Calculated properties

r2SCAN meta-GGA predicts that V_O-Ga_Zr in monoclinic O₂Zr (P2₁/c) has a transition level ε(2+/+) measured from the VBM of -0.15 eV, a transition level ε(+/−) measured from the VBM of 2.98 eV, a transition level ε(−/2−) measured from the VBM of 4.24 eV and a transition level ε(2−/3−) measured from the VBM of 4.42 eV. HSE06 hybrid DFT gives Co_Mo in double perovskite CaMoO₆Sr₂ a transition level ε(2−/3−) measured from the VBM of 2.85 eV and a transition level ε(2−/3−) measured down from the CBM of 0.94 eV. HSE06 hybrid DFT predicts that Cl_O in MgO₄Se (Pnma) (crystallographic site 4c, frac. coords. [0.12, 0.25, 0.79]) has a transition level ε(+/−) measured from the VBM of 3.06 eV and a transition level ε(+/−) measured down from the CBM of 2.57 eV. HSE06 hybrid DFT predicts that Cl on O's site next to N on O's site in alpha-Al2O3 (R-3c) has a transition level ε(2+/+) measured from the VBM of 1.11 eV, a transition level ε(2+/+) measured down from the CBM of 6.99 eV, a transition level ε(+/0) measured from the VBM of 2.63 eV and a transition level ε(+/0) measured down from the CBM of 5.48 eV. r2SCAN with HSE06 band edges gives N_O in NZP-type O₂₄P₆SrZr₄ (Wyckoff site 18f, x = 0.0, y = 0.18, z = 0.09) a transition level ε(+/0) measured from the VBM of 1.50 eV, a transition level ε(+/0) measured down from the CBM of 4.91 eV, a transition level ε(0/−) measured from the VBM of 2.70 eV and a transition level ε(0/−) measured down from the CBM of 3.71 eV. HSE06 hybrid DFT gives Cr_Zn in lithium niobate-type GeO₃Zn (remark: further charges may be stable) a transition level ε(2+/+) measured from the VBM of 0.57 eV and a transition level ε(2+/+) measured down from the CBM of 3.11 eV. r2SCAN+rVV10 with HSE06 band edges predicts that a Dy-on-Sn substitution in barium tin telluride Ba5SnTe6 (C2/m) (remark: 4f levels left out) has a transition level ε(+/0) measured from the VBM of 2.29 eV and a transition level ε(+/0) measured down from the CBM of 0.01 eV. r2SCAN with HSE06 band edges gives Pm_Sr in hexagonal Al₂O₄Sr (P6₃) (2b site (1/3, 2/3, 0.48)) (remark: further charges may be stable; 4f levels left out) a transition level ε(+/0) measured from the VBM of 5.27 eV and a transition level ε(+/0) measured down from the CBM of 0.56 eV. r2SCAN with HSE06 band edges predicts that Ag vacancy in Ba2LaAg5S6 (C2/m) (site 4i at 0.36 0 0.04) has a transition level ε(0/−) measured from the VBM of 0.06 eV and a transition level ε(0/−) measured down from the CBM of 2.19 eV. PBE0 gives Y_Ca-Y_Ca in fluorite CaF₂ (remark: the host may rearrange around Y_Ca–Y_Ca(0)) a transition level ε(2+/0) measured from the VBM of 8.47 eV. HSE06 hybrid DFT predicts that Taᵢ in LiNbO3-type LiO₃Ta has a transition level ε(5+/4+) measured from the VBM of 4.11 eV, a transition level ε(5+/4+) measured down from the CBM of 1.29 eV, a transition level ε(4+/3+) measured from the VBM of 4.26 eV, a transition level ε(4+/3+) measured down from the CBM of 1.14 eV, a transition level ε(3+/+) measured from the VBM of 4.62 eV and a transition level ε(3+/+) measured down from the CBM of 0.79 eV. r2SCAN with HSE06 band edges predicts that F_S in CdCu₂S₂SiTe₂ (Fmm2) has a transition level ε(+/0) measured from the VBM of 1.15 eV and a transition level ε(+/0) measured down from the CBM of 0.02 eV. HSE06 hybrid DFT gives Si_P in KP₃Si₂ (C2/c) (Wyckoff site 8f, x = 0.13, y = 0.19, z = 0.32) a transition level ε(+/0) measured from the VBM of 0.29 eV, a transition level ε(+/0) measured down from the CBM of 1.39 eV, a transition level ε(0/−) measured from the VBM of 0.99 eV and a transition level ε(0/−) measured down from the CBM of 0.69 eV. r2SCAN with HSE06 band edges gives Si_Ga in GaMg₂N₄Sb (Pmn2₁) a transition level ε(+/0) measured from the VBM of 2.61 eV and a transition level ε(+/0) measured down from the CBM of 0.03 eV. r2SCAN with HSE06 band edges gives Hᵢ in CsO₈P₂Sb (P3̄) a transition level ε(+/−) measured from the VBM of 3.08 eV and a transition level ε(+/−) measured down from the CBM of 2.16 eV. DD-RSH-CAM gives Zr_Pm in Cs₃PmPr₂S₆ (C2/m) (remark: further charges may be stable; 4f levels left out) a transition level ε(+/0) measured from the VBM of 3.31 eV and a transition level ε(+/0) measured down from the CBM of 0.40 eV.